Computed values

[ωB97M-V with measured sublimation enthalpies] conversion of gaseous WCl6 + 2 NH3 into solid W and gaseous N2 + 6 HCl (remark: this method missed its lab check): Δ_rH(298 K) = 0.65 eV
[ωB97M-V with measured sublimation enthalpies] reaction Ru(Me-amd)2(CO)2(g) + 5 O2(g) → Ru(s) + 6 CO2(g) + 4 HCN(g) + 7 H2(g), Me-amd: N,N'-dimethylacetamidinate (remark: this method missed its lab check): Δ_rH(298 K) = -15.63 eV